First-principles data

Cd₄Hg₂SSe₅ in R3, neutral vacant Cd site (Va_Cd) (site 1 of 2), 24-atom cell, from the pure elements by r2SCAN+D3(BJ)-ATM → E_f 3.7 eV
stibnite antimony trisulfide, Sb-site B (B_Sb) (3-fold site), 1 in 24 by rev-vdW-DF2 (remark: doubtful: it includes the strain energy of another functional's geometry) → ΔE_sub 0.3 eV
Hf-Fe-Pt compound HfFe₄Pt in F4̄3m, neutral vacant Pt site (Va_Pt), 24-atom cell by r²SCAN → average DOS within approximately ±0.4 eV of the Fermi level 0.686 states/eV per atom, spin polarization around the Fermi energy -51.93 %, largest local spin magnetic moment μ_spin 2.704 μ_B
Mn3Ir in Pm-3m, neutral C interstitial, 32-atom cell by r²SCAN → max. displacement of host atoms 0.066 Å